Simulation summary

With GGA-PBEsol, we obtain for Al2PAs [Pmn21] (+1.2% uniaxial strain along [010]) a hole eff. mass (directional harmonic avg.) of 0.363 m_0, a strain energy of 1.074 meV atom⁻¹ and a uniaxial tensile stress (negative in compression) of 1.362 GPa.

Calculations on trigonal MoTaSi2C4 [#156] with MS-PBEl yield an electronic DOS in a window of about ±0.4 eV centered on the Fermi energy of 0.392 states/eV per atom.

With r²SCAN, we obtain for Mn3FeHg2Al2 [Fmmm] (remark: doubtful; without LO-TO splitting) an ω_max(Γ) of 289 cm⁻¹.

With TM, we obtain for cubic CdSr3O4 [#221] an E_f of -2.39 eV per atom.

With GGA-PBEsol, we obtain for Lu6MoO12 [R-3] (on the lattice of Sc6MoO12) an elastic constant C33 of 402.0 GPa, an elastic constant C44 of 89.21 GPa, an isotropic Poisson ratio (VRH) of 0.350, a polycrystalline longitudinal sound velocity of 6.006 km s⁻¹, a shear sound speed (polycrystalline) of 2.884 km s⁻¹ and a θD^el of 432.3 K.

With mBEEF, we obtain for Sn3C2Si3 [P3m1] (remark: doubtful: it includes the strain energy of another functional's geometry) an E_f of 0.27 eV per atom.

With mBEEF, we obtain for monoclinic Pd2TeSeO6 [#8] a me* of 0.94 m_0.

Calculations on AsS2 [Pa-3] with rev-vdW-DF2 yield a B0 of 73 GPa.

Calculations on tetragonal Al3CoNi2 [#123] with SCAN+rVV10 yield an E_f of -0.74 eV per atom.

With LDA, we obtain for orthorhombic UO2Br [#63] (under uniaxial strain of +2.4% in the [100] direction) a largest on-site spin moment of 0.979 Bohr magnetons.

With mBEEF, we obtain for tetragonal AuPdYb2Sb2 [#115] a cell volume per atom of 23.7 Å3/atom.

Calculations on monoclinic Cd2MgTe3 [#5] (+4.5% [100]/[010] shear strain) with r²SCAN yield a calculated E_gap of 1.16 eV.